According to GW (G0W0 from PBE), GaCu2YO4 [P-3m1] has a calculated band gap of 1.75 eV.

According to B3LYP, ordered NbAs0.5P0.5 [Pc] has a calculated band gap of 0.00 eV.